Calculated properties

formula  symmetry  case  theory  surface energy [J/m²]
L10 FePt  P4/mmm  (101) surface, 6.5 Å film  MEAM (force field)  2.33
wurtzite CuCl  P63mc  (11-20) surface, 7.7 Å film  CHGNet 0.3.0 (machine-learned potential)  -0.05